Computed values

formula & symmetry & theory & total (electronic + ionic) dielectric constant \\
\hline
ordered Mg$_{0.75}$Cd$_{0.25}$Te & P$\bar{4}$m2 & r2SCAN+rVV10 & 8 \\